Calculated properties

Li$_{7}$Sb$_{3}$S$_{11}$ (P1, triclinic); r²SCAN; mean atomic volume: 23.1 Å3/atom